Computed values

When the (100) facet of Co2Si2Zr (space group No. 139) (7.4 Å thick layer) is calculated with DFT-PBEsol, the vacuum work function is 4.60 eV.